Calculated properties

Compound, Symmetry, Method, Remark, Calculated VBM–CBM gap [eV], experiment
rhombohedral LiBa4Ta3O12, #160, HSE06, -, 4.77, -
ζ-V2O5, -, HSE06, -, 2.85, V2O5 (Pmmn): band gap 2.3 eV
SmAl3(BO3)4, R32, DD-r2SCANH, 4f levels left out, 9.10, -
rhombohedral Cs2KSbF6, #160, HSE06, -, 5.46, -